First-principles data

AlNbO4 [Cmmm, #65], uniaxially strained by +2% along [001] | LDA (VWN) | theoretical band gap 1.51 eV